[HSE06 on r2SCAN geometries] low-density non-crystalline InGaZnO4 (mass density 4.75 g/cm³), Ga atom (neighbours O at 1.81, 1.84, 1.90 and 1.91 Å; nearest metal Ga at 2.80 Å; 4.74 Å from the defect) at an O vacancy with one H 4.1 Å away (charge 0; as H on metal; the missing O was bonded to 1 In and 2 Ga; the metals nearest to the vacant site are In at 1.7 Å, Ga at 2.3 Å, Zn at 2.3 Å, Zn at 3.8 Å and Ga at 3.8 Å) (remark: a learned potential made the glass; this form is never the stable one in HSE06): net s spin on the atom (in its PAW sphere) = 0.004 electrons, net p spin on the atom (in its PAW sphere) = 0.005 electrons, net d spin on the atom (in its PAW sphere) = 0.001 electrons